{"formula": "C₉H₁₄N₂O₂S₂", "sg": "P1̄", "xc": "r2SCAN+rVV10", "volume [Å³/atom]": 10}
{"formula": "rubidium zinc neptunium chloride (RbZn₂NpCl₈)", "sg": "R3̄", "xc": "r2SCAN+U", "volume [Å³/atom]": 28}
{"formula": "sodium cerium phosphide (Na₂CeP₂)", "sg": "P3̄m1", "xc": "r2SCAN", "volume [Å³/atom]": 24}
{"formula": "Ba₂Pd₅Sn₄ intermetallic", "sg": "Fmmm", "xc": "r2SCAN", "volume [Å³/atom]": 25}